orthorhombic germanium selenide was studied in DFT (r2SCAN), where its G equals 16 GPa and its E equals 39 GPa.